Calculated properties

Crystal  Space group  Case  Functional  Result
LaCu2  -  slab model of the (110) surface, ~13 Å thick, outermost Cu replaced by Ge  GGA-PBEsol  mean nearest-neighbour distance 2.607 angstrom; z_max − z_min of the atomic positions 11.29 angstrom; substituent–host nearest-neighbor distance in the film 2.385 angstrom
Y2CoAg(110) surface  #123  7.1 Å thin film  GGA-PBEsol  mean nearest-neighbour distance 2.831 angstrom; vertical distance between the film's topmost and bottommost nuclei 4.801 angstrom; shortest nearest-neighbor distance 2.619 angstrom
YGa3Al2(10-10) surface  #164  7.8 Å thin film  r²SCAN  mean nearest-neighbour distance 2.668 angstrom; vertical distance between the film's topmost and bottommost nuclei 6.892 angstrom; shortest nearest-neighbor distance 2.560 angstrom
Pd4Ag3(001) surface  #139  14.0 Å thin film  r²SCAN  mean nearest-neighbour distance 2.786 angstrom; vertical distance between the film's topmost and bottommost nuclei 11.93 angstrom; shortest nearest-neighbor distance 2.775 angstrom